Computed values

crystal, space group, case, method, calculated VBM–CBM gap [eV]
V4AgAuS8, Cm, -, DFT (LDA), 0.00
Nb-Pd compound NbPd2, "Immm, no. 71", "(010) face, film 7.8 angstroms in thickness", hybrid DFT (HSE06), 0.00
YAlO3 (yttrium aluminum oxide), "Pmc21, no. 26", "(110) face, film 11.8 angstroms in thickness", HSEsol, 5.21
Mg2Rh3Si (magnesium rhodium silicide), "Cmmm, no. 65", "(010) face, film 6.3 angstroms in thickness", DFT-PBEsol, 0.00
CaPdPtGe2 (calcium palladium platinum germanide), "P4/nmm, no. 129", "(100) face, film 8.6 angstroms in thickness", hybrid DFT (HSE06), 0.00
BiSbTe3, R3m, "sheet, 1 layer", LDA (VWN), 0.70
CaBiO2I, "Cmcm, no. 63", "(110) face, film 5.2 angstroms in thickness", DFT (LDA), 3.19
Co-Pd-Ni compound CoPdNi2, "I-4m2, no. 119", "(100) face, film 3.6 angstroms in thickness", HISS, 0.00
LaAgMo2O8 (lanthanum silver molybdenum oxide), "I-4, no. 82", -, hybrid DFT (HSE06), 4.23
Hf3Si2 (hafnium silicide), -, "(101) film, film thickness ~8 Å", DFT (r2SCAN), 0.00
ordered Cd0.75Hg0.25Se, "Pmc21, no. 26", -, HSE12s, 1.23
ordered Hf0.5Zr0.5NbSn, "I4mm, no. 107", "(100) face, film 4.0 angstroms in thickness", hybrid DFT (HSE06), 0.00